First-principles data

crystal	symmetry	functional	result
Sc6NiZn5	Cmmm	DFT (r2SCAN)	scandium 3d density of states at the Fermi energy per eV per scandium atom 0.88; nickel 3d density of states at the Fermi energy per eV per nickel atom 0.36; zinc 3d density of states at the Fermi energy per eV per zinc atom 0.016
cubic HfZrRu2	Fm-3m	DFT (r2SCAN)	hafnium 5d density of states at the Fermi energy per eV per hafnium atom 0.14; zirconium 4d density of states at the Fermi energy per eV per zirconium atom 0.16; ruthenium 4d density of states at the Fermi energy per eV per ruthenium atom 0.15